First-principles data

- SrCaOsH6 (space group No. 216): PBE enthalpy of formation -0.58 eV atom⁻¹
- TiMn2B6 (space group No. 166): HSEsol maximum spin magnetic moment on a single atom 3.265 μB